Simulation summary

r²SCAN predicts that As1 Bi2 Ga5 P2 (space group C2, No. 5) has a mean first-shell distance at the Ga site of 2.515 Å.
HSE06+D3 gives Ga2Te2BrI (space group Cm) a mean first-shell distance at the Ga site of 2.562 Å.